Calculated properties

- cubic ordered Ga$_{0.75}$Al$_{0.25}$P [#215], Sn$_{\mathrm{P}}$, atomically ordered alloy: DD-RSH-CAM nearest-neighbor Sn-Ga distance (charge state +1) 2.58 Å, off-center displacement of Sn (charge state +1) 0.06 Å, nearest-neighbor Sn-Ga distance (charge state 0) 2.55 Å, off-center displacement of Sn (charge state 0) 0.09 Å, nearest-neighbor Sn-Ga distance (charge state -1) 2.52 Å, off-center displacement of Sn (charge state -1) 0.02 Å